Compound  Space group  Case  Theory  Remark  Result
α-cristobalite SiO2(101) surface with a single-silanol density of 4.9 nm⁻²  -  reaction O-H* + VOCl3 → O-VCl3(OH)* (addition across a double bond), 1.63 nm² surface cell  r²SCAN+rVV10  not checked against measurements  E_ads before reaction (negative = bound) -0.52 eV; overall reaction energy, from the separated reactants to the product -0.16 eV
cubic Y2O3  Ia-3  N on O's site next to interstitial H, charge +1, spin 1/2, about C1 symmetry, nucleus: O with 4 Y at 2.19 to 2.31 Å, 4.55 Å from the atom with the most spin  PBEsol on HSE06 geometries  this charge is never the stable one  isotropic hyperfine parameter a for ¹⁷O -3.02 MHz; electron–nuclear dipolar coupling constant T for ¹⁷O (A∥ = A_iso + 2T) -7.53 MHz; ¹⁷O CQ -0.66 MHz; atomic spin population (Voronoi partitioning) 0.050 electrons
Al3 Zr1  I4/mmm  carbon interstitial paired with an aluminum vacancy defect (C_i–Vac_Al), vacancy on the 4e Al site, in a hole beside the vacant site, D023 structure  RPBE + defect scattering theory  not checked against measurements  orientationally averaged specific residual resistivity (dilute limit) 23.4 μΩ cm per at.%
[Ca(C6H5O2)(H2O)5]⁺(aq)  -  pentagonal bipyramidal, singlet, ligand bound by 1 phenolic O and 1 phenolic OH, protonated at coordinated phenolic O; ligand, in any protonation state: catecholate  B3LYP-D4/C-PCM with 12 explicit outer waters  -  mean Ca–O bond length to the ligand's phenol group 2.389 Å; mean bond length from Ca to the ligand's phenolic OH 2.446 Å; mean calcium–oxygen distance for inner-sphere water ligands 2.457 Å; number of hydrogen bonds donated to outer-sphere water molecules 11; number of H-bonds accepted from outer-shell waters 6
elementary step Ta(CH3)(NH3)Cl2* → Ta(CH3)(NH2)Cl2* + H* on the N-terminated (10-11) surface of ε-phase TaN  -  -  harmonic transition-state theory on RPBE//rev-vdW-DF2  -  log₁₀ of the forward rate constant kf (s⁻¹) at 200 °C 4.3; log₁₀ of the forward rate constant kf (s⁻¹) at 300 °C 5.8; log₁₀ of the forward rate constant kf (s⁻¹) at 400 °C 6.9
non-crystalline In-Zn oxide of metal composition In:Zn = 1:1  -  Zn atom (with a share of the trapped electrons; neighbours O at 1.89, 2.02 and 2.09 Å; nearest metal In at 2.63 Å; 2.06 Å from the defect) at an O vacancy with one H 2.0 Å away (charge -1; as H on metal; the missing O was bonded to 1 In and 3 Zn; the metals nearest to the vacant site are In at 1.6 Å, Zn at 1.9 Å, Zn at 2.1 Å, Zn at 2.6 Å and Zn at 3.3 Å)  LAK ΔSCF on r²SCAN geometries  not checked against measurements; a learned potential made the glass; it may ionize in a larger cell; metals trap two of the electrons, and in HSE06 such forms are almost never as stable as charge +1; without the cell's charged background, about 0.2 eV higher per unit of positive charge  EB(Zn 2p) − ⟨EB(Zn 2p, defect-free film)⟩ -0.39 eV
HCHO* → CH2* + O* on Ru(0001) with 1.3 hfac ligands per nm² preadsorbed  -  1.59 nm² cell, hfac: hexafluoroacetylacetonate  harmonic transition-state theory on rev-vdW-DF2  this method missed its lab check on clean surfaces' barriers; any barrier to entering the layer is left out  base-10 logarithm of the reaction probability per incident gas molecule at 300 °C, if not blocked by the layer 0.0
NH3 on the (111) surface of iridium precovered with 1.9 CH2CHCH2 species per nm²  -  surface cell area 1.03 nm²  optB88-vdW//rev-vdW-DF2  the same calculation in rev-vdW-DF2 missed its lab check on clean surfaces  E_ads (negative if bound) -0.96 eV; ΔΔE_ads vs. clean surface (positive = weaker binding) 0.31 eV